Simulation summary

Calculations on Sb(0001) bonded to ZrO2(100) (polar orthorhombic hafnia type) with r2SCAN+rVV10 with HSE06 band edges yield a Schottky barrier Φ_n of 1.72 eV.
With r2SCAN+rVV10 with HSE06 band edges, we obtain for monoclinic Pt6Si5(001) on hexagonal SrAgP(10-10) (remark: this method failed a lab check: a barrier's change between two metals on one substrate) a Schottky barrier Φ_n of 1.02 eV and a Schottky barrier Φ_p of -0.08 eV.
Calculations on fcc Al(100) on orthorhombic Sr2In2O5(100) with r2SCAN+rVV10 with HSE06 band edges (remark: this method failed a lab check: a barrier's change between two metals on one substrate) yield a Schottky barrier Φ_n of 0.21 eV and a Schottky barrier Φ_p of 2.09 eV.
With r2SCAN with hybrid band edges, we obtain for a-Si0.7Zn0.3O1.7 deposited on 4H-SiC (remark: a learned potential made the glass; this method failed a lab check: barrier for electrons) a ΔE_c (Si0.7Zn0.3O1.7 relative to 4H-SiC) of 1.40 eV.
Calculations on IrSn on InP(001) with r2SCAN with HSE06 band edges (remark: this method failed its lab check) yield a Schottky barrier Φ_n of 0.31 eV and a Schottky barrier Φ_p of 1.03 eV.
With r2SCAN+rVV10 with HSE06 band edges, we obtain for B2 YAg(100) on monoclinic V2O5(001) (remark: this method failed a lab check: a barrier's change between two metals on one substrate) a Schottky barrier Φ_n of 0.21 eV and a Schottky barrier Φ_p of 2.62 eV.
Calculations on rhombohedral As(0001) on tetragonal HgCdTe2(001) [zincblende (100)] with r2SCAN+rVV10 with HSE06 band edges (remark: this method failed a lab check: a barrier's change between two metals on one substrate) yield a Schottky barrier Φ_n of -0.01 eV and a Schottky barrier Φ_p of 0.44 eV.
Calculations on palladium contact on GaN, Pd(001)/GaN(0001), with oxygen on the nitrogen site at the interface (areal density 1.42 × 10¹⁴ cm⁻²) with hybrid DFT (HSE06) (remark: the cell has a built-in field; a lone dopant may differ; an idealized interface; the same calculation in r2SCAN failed its lab check on Si and Ge) yield an n-type Schottky barrier height of 1.65 eV and a Schottky barrier height to p-type material, φ_Bp of 1.54 eV.
With r2SCAN with HSE06 band edges, we obtain for YTe in contact with Si(110) (remark: this method failed its lab check) a Schottky barrier Φ_n of 0.35 eV and a Schottky barrier Φ_p of 0.76 eV.
Calculations on YSe in contact with Si(111) with r2SCAN with HSE06 band edges (remark: this method failed its lab check) yield a Schottky barrier Φ_n of 0.27 eV and a Schottky barrier Φ_p of 0.85 eV.
With r2SCAN with HSE06 band edges, we obtain for Li in contact with CdS(10-10) (remark: this method failed a lab check: a barrier's change between two contacts on one III–V crystal; this method failed a lab check: a barrier's change between two nitrides or other such compounds on Si or Ge) a Schottky barrier Φ_n of -0.38 eV and a Schottky barrier Φ_p of 2.55 eV.
Calculations on Ir(001) bonded to BaO-terminated cubic perovskite-structured BaSnO3(001) with r2SCAN+rVV10 with HSE06 band edges (remark: the interface didn't stay intact) yield a Schottky barrier Φ_n of -0.26 eV.